First-principles data

| Compound | Space group | Method | Remark | Heat of formation [eV/atom] | observed |
|---|---|---|---|---|---|
| yttrium aluminum nitride (YAl2N3) | No. 156 | LAK | - | -1.34 | - |
| IrCo2Ag | P3m1 | PBE | - | 0.21 | - |
| Mg3ZnS4 | Pm-3m | PBE | - | -1.19 | - |
| Pb4SSe2Te | Pmm2 | PBEsol | - | -0.46 | - |
| TiMo intermetallic | No. 166 | PBE | - | 0.18 | - |
| lanthanum yttrium aluminum oxide (LaYAl2O6) | No. 155 | vdW-DF-C09 | doubtful: it includes the strain energy of another functional's geometry | -3.74 | - |
| ordered Hf0.75Zr0.25Se2 | No. 25 | SevenNet-0 (machine-learned potential) | - | -1.15 | - |
| TaMo2 intermetallic | No. 139 | rSCAN | doubtful: it includes the strain energy of another functional's geometry | -0.18 | - |
| PbCdSe2 | P3m1 | LDA | - | -0.36 | - |
| strontium lanthanum ruthenium oxide (Sr2LaRuO6) | No. 148 | vdW-DF | doubtful: it includes the strain energy of another functional's geometry | -2.66 | - |
| potassium indium fluoride (KInF4) | No. 119 | PBE | - | -2.49 | - |
| Ta3NbN4 | C2/c | SCAN | doubtful: it includes the strain energy of another functional's geometry | -1.19 | - |
| beryllium zinc oxide (Be3ZnO4) | No. 38 | PBEsol | doubtful: it includes the strain energy of another functional's geometry | -2.33 | - |
| FeSi-type PtAl | - | PBEsol | - | -1.06 | formation enthalpy -47.95 kcal/mol (298 K) |
| SnCdTeSe | No. 5 | WC | doubtful: it includes the strain energy of another functional's geometry | -0.33 | - |
| ThSi2 | I4/mmm | r2SCAN+SOC | - | -0.24 | ThSi2 (phase not stated): formation enthalpy -170.8 kJ/mol (298 K) |